Computed values

With optPBE-vdW, we obtain for bismuth replacing tin in trigonal Sn3PtIr2La3 (P31m, No. 157) (1 in 9) a density of states within about 0.4 eV of the Fermi level of 0.466 states/eV per atom.
Calculations on arsenic replacing germanium (site 2 of 3) in hexagonal Mn6YGe6 (P6/mmm, No. 191) (16.7% As) with DFT-LDA yield a density of states within about 0.4 eV of the Fermi level of 0.689 states/eV per atom, a spin polarisation near the Fermi level of 1.66 %, a net spin moment of the cell of 10.97 μB and a largest spin moment on one atom of 1.892 μB.
With WC, we obtain for the (100) surface of Ti3Ge (Cmcm) (9.0 Å film) (remark: doubtful: it includes the strain energy of another functional's geometry) a surface energy of 2.4 J/m².
With MACE-MPA-0 (machine-learned potential), we obtain for tetragonal NiCuZr4 (I422, No. 97) a volume of 19 Å³ per atom.
Calculations on orthorhombic VMoNb2S8 (Pmm2, No. 25) with r²SCAN+D3(BJ) yield a density of states within about 0.4 eV of the Fermi level of 0.350 states/eV per atom, a spin polarisation near the Fermi level of -9.96 % and a largest spin moment on one atom of 1.331 μB.
With HSE06 hybrid DFT, we obtain for the neutral silver vacancy in monoclinic PdAg2O2 (C2/m, No. 12) (35-atom cell) (remark: doubtful: the k-mesh, or the interpolation on it, may be too coarse) a computed widest gap near the Fermi level of 1.466 eV.
Calculations on neutral interstitial tungsten in orthorhombic WMnO4 (Cmcm, No. 63) (36-atom cell) with r2SCAN meta-GGA (remark: not the ground state) yield a largest shift of a host atom of 1.117 Å.
With DFT (PBEsol), we obtain for a (11-20)-oriented surface of rhombohedral Sc5C (R-3m, No. 166) (8.1 Å film) a surface energy of 1.6 J/m².
Calculations on copper replacing nickel (site 4 of 5) in tetragonal Ni14MoGe (P4/mmm, No. 123) (1 in 28) with DFT (PBEsol) (remark: doubtful: the average over energy may be far from the value at the Fermi level itself, and can even change the other way) yield a spin polarisation near the Fermi level of -22.49 %.
With HSE06 hybrid DFT, we obtain for orthorhombic ordered Ga0.25Al0.75P (Pmm2, No. 25) a computed widest gap near the Fermi level of 2.292 eV and a computed gap between filled and empty levels of 2.292 eV.
Calculations on bromine replacing oxygen (site 1 of 3) in tetragonal Fe3YBa2O8 (P4/mmm, No. 123) (12.5% Br) with r2SCAN meta-GGA (remark: not the ground state) yield a mean distance from the doped site to its 2 nearest neighbours of 2.629 Å and a change in volume per atom of 22.59 %.
Calculations on Pb substituting for Mg (next to 8 Pt and 4 Zn) in Mg3Pt4Zn (C2/m) (1 in 12) with r2SCAN meta-GGA (remark: doubtful) yield a density of states within about 0.4 eV of the Fermi level of 0.237 states/eV per atom.
With HSE06 hybrid DFT, we obtain for the (010) surface of SnGeSeTe (Cc) (8.4 Å film) (remark: doubtful: it includes the strain energy of another functional's geometry) a surface energy of 0.2 J/m².
Calculations on a (11-20)-oriented surface of trigonal NiCo2Ru3 (P3m1, No. 156) (3.9 Å film) with DFT (PBEsol) yield a density of states within about 0.2 eV of the Fermi level of 1.339 states/eV per atom, a spin polarisation near the Fermi level of -23.48 % and a largest spin moment on one atom of 1.940 μB.
With HSE06 hybrid DFT, we obtain for Ti substituting for V in VNi2Si3 (P-4m2) (1 in 4) a substitution energy of -1.1 eV.
With HSE06 hybrid DFT, we obtain for orthorhombic Ni2MoSi3 (Pmc21, No. 26) a density of states within about 0.4 eV of the Fermi level of 0.163 states/eV per atom.
With DFT (PBEsol), we obtain for the (11-20) surface of IrCo (P-6m2) (4.0 Å film) a surface energy of 3.1 J/m².
Calculations on a neutral interstitial copper atom in orthorhombic ordered In0.625Ga0.375P0.75Sb0.25 (Fmm2, No. 42) (32-atom cell, from the pure elements) with HSE06 hybrid DFT (remark: doubtful: it includes the strain energy of another functional's geometry) yield a defect formation energy of 1.9 eV.
Calculations on monoclinic VRb2F2Cl4 (C2/m, No. 12) with r2SCAN meta-GGA yield a largest spin moment on one atom of 0.799 μB.
Calculations on the (010) surface of Ca5MnP4 (Cm) (6.1 Å film) with r2SCAN meta-GGA (remark: not the ground state) yield a surface energy of 1.2 J/m².
Calculations on N substituting for O in Sc3PdO (Cmcm) (1 in 6) with r2SCAN meta-GGA yield a density of states within about 0.4 eV of the Fermi level of 0.747 states/eV per atom.
Calculations on YRhPdIn (F-43m) with HSE06 hybrid DFT yield a density of states within about 0.4 eV of the Fermi level of 0.529 states/eV per atom.
Calculations on tetragonal Ni3Co2 (I4/mmm, No. 139) with SevenNet-l3i5 (machine-learned potential) (remark: without LO-TO splitting) yield a top optical phonon of 325 cm⁻¹.
With SevenNet-l3i5 (machine-learned potential), we obtain for tetragonal AuVZr2N (P4/mmm, No. 123) a shear modulus (Hill average) of 44.76 GPa, a Young's modulus (Hill average) of 121.4 GPa, an elastic constant C11 of 207.4 GPa, an elastic constant C12 of 76.24 GPa, an elastic constant C13 of 107.4 GPa and an elastic constant C33 of 309.3 GPa.